Simulation summary

Formula & Space group & Case & Method & Remark & Result \\
\hline
RhIrMo$_{2}$ & Cmmm & - & DFT-PBEsol & - & bulk elastic modulus 319 GPa \\
Pd$_{3}$Cu$_{3}$V$_{2}$ & C222 & - & optB86b-vdW & not the ground state & electronic density of states near the Fermi level (within about 0.4 eV) 0.963 states/eV per atom; degree of spin polarisation around E$_{F}$ 38.61 %; highest spin moment of any atom 0.897 μ_B \\
PbCs$_{2}$ClI$_{4}$Br & I4mm & - & hybrid DFT (HSE06) & - & mean atomic volume 45.1 Å³/atom \\
AlGa$_{5}$N$_{2}$P$_{4}$ & P3m1 & +1.6% biaxial strain in the (11-20) plane, other dimensions held & DFT (r2SCAN) & without LO-TO splitting & highest optical phonon frequency at Γ 618 cm⁻¹ \\
brannerite-type manganese metavanadate & - & - & hybrid DFT (HSE06) & - & net magnetic moment μ 0.56 μB per atom \\
PdAuZn & I4mm & +0.75% biaxial strain in the (001) plane & DFT (r2SCAN) & - & strain perpendicular to the (001) plane -1.533 % \\
SiC$_{2}$P$_{4}$ & Pn$\bar{3}$m & - & hybrid DFT (HSE06) & - & computed band gap 0.00 eV \\
Ga$_{2}$Au$_{2}$CaSr & P$\bar{3}$m1 & +1.5% uniaxial strain along [1-100] & hybrid DFT (HSE06) & - & minimum optical phonon frequency ω$_{min}$ at the Γ point (imaginary modes negative) 57.40 cm⁻¹ \\
Cr$_{2}$NbSi & Ama2 & - & hybrid DFT (HSE06) & - & electronic density of states near the Fermi level (within about 0.2 eV) 0.443 states/eV per atom \\
GaAl$_{3}$Sc$_{4}$ & Cm & - & DFT (r2SCAN) & - & theoretical density 3.432 g/cm3; average nearest-neighbour interatomic distance 2.770 Å; lattice constant a 6.880 Å; unit-cell parameter b 8.526 Å; lattice constant c 5.706 Å; lattice angle β of the conventional cell 107.1 deg \\
TiAu5 & Cmmm & at 20 GPa & PBEsol+SOC & - & net magnetic moment μ 0.10 μB per atom \\
Sn$_{4}$S$_{7}$Te & R3m & - & hybrid DFT (HSE06) & - & formation energy from the elements -0.37 eV/atom \\
BiAgNa$_{2}$ & Cmcm & - & rev-vdW-DF2 & - & harmonic mean of the directional hole effective masses 0.310 m_0 \\
Rb2BiSbO4 & C2 & -1.5% uniaxial strain along [100] & DFT-PBEsol & - & computed E$_{g}$ (direct) 1.979 eV \\
CuIr$_{5}$ & P4/mmm & - & DFT (LDA) & - & mean atomic volume 13.4 Å³/atom \\
AlMg & Cmcm & - & DFT-PBEsol & - & theoretical density 2.209 g/cm3; average nearest-neighbour interatomic distance 2.842 Å; lattice constant a 2.968 Å; unit-cell parameter b 11.05 Å; lattice constant c 4.704 Å; average distance from the Al site to its 11 nearest neighbors 2.948 Å \\
Nb$_{4}$CN$_{3}$ & Fmm2 & - & optB86b-vdW & doubtful: it includes the strain energy of another functional's geometry & mixing energy relative to NbN and NbC in the P$\bar{6}$m2 structure -29.48 meV per atom \\
SnLi$_{2}$GeSe$_{2}$S$_{2}$ & Fmm2 & - & AM05 & - & computed band gap 1.44 eV \\
ScTi2Si2 & P4/mbm & - & r2SCAN+SOC & - & electronic density of states near the Fermi level (within about 0.2 eV) 1.012 states/eV per atom \\
lutetium(III) selenide (Lu$_{2}$Se$_{3}$) & R$\bar{3}$c & - & r2SCAN+SOC & - & mean atomic volume 27.0 Å³/atom \\
GaAl$_{2}$Zn$_{6}$V$_{3}$ & C2/m & at 8 GPa & r2SCAN+D3(BJ) & - & mean atomic volume 12.8 Å³/atom \\
Ru$_{2}$CaGeAs & I4mm & +0.5% biaxial strain in the (100) plane & PET-OMat-S (machine-learned potential) & - & mean atomic volume 18.6 Å³/atom \\
GaMn & Cmcm & - & DFT-PBEsol & - & net magnetic moment μ 1.23 μB per atom \\
W$_{2}$Ti & Fd$\bar{3}$m & - & MS1 & - & electronic density of states near the Fermi level (within about 0.2 eV) 0.429 states/eV per atom; total energy with respect to the P$\bar{3}$m1 structure 76.48 meV per atom \\